Simulation summary

Formula, Space group, Case, Theory, Remark, a_iso(⁹¹Zr) [MHz]
monoclinic ZrO2, P21/c, "Al on Zr's site next to Sc on Zr's site, charge -1, spin 1/2, about C1 symmetry, nucleus: Zr with 7 O at 2.05 to 2.30 Å, 4.76 Å from the atom with the most spin", DD-PBE0 on HSE06 geometries, this charge is never the stable one; the isotropic part is numerically unsure by about 3 MHz; the isotropic part lacks core polarization, -0.20